Simulation summary

a-InGaZnO4 at a low density of 5.24 g/cm³, Zn atom (bonded to 3 O at 1.84 to 1.90 Å), pristine, quenched model 4 by r2SCAN (remark: such values missed their lab check; a learned potential made the glass) -> ⁶⁷Zn NMR quadrupolar coupling parameter C_Q 54.9 MHz, ηQ 0.19